Calculated properties

Q: What does DFT-r2SCAN give for TbS2 (terbium disulfide) in Cc, #9?
A: The crystal density is 6.07 g/cm³.

Q: What does r2SCAN+rVV10 give for TiBr3 in P63/mcm?
A: The crystal density is 4.19 g/cm³, the formation energy ΔE_cp relative to the most competing phases is 100 meV atom⁻¹ and the cohesive energy is 3.68 eV/atom.
As measured, TiBr3 (phase not stated) has a density of 4.4 g/cm³ and a cohesive energy of 3.41 eV per atom (heats of formation).

Q: What does DFT-r2SCAN give for SrLaRu4As4 in Cmmm, #65?
A: The crystal density is 7.95 g/cm³, the formation energy ΔE_cp relative to the most competing phases is 12 meV atom⁻¹, the cohesive energy is 5.05 eV/atom and the density of states at the Fermi energy is 0.44 per eV per atom.

Q: What does r2SCAN+rVV10 give for RbSnI3 (rubidium tin iodide) in Pm-3m, #221?
A: The crystal density is 4.20 g/cm³, the formation energy ΔE_cp relative to the most competing phases is 67 meV atom⁻¹ and the cohesive energy is 2.69 eV/atom.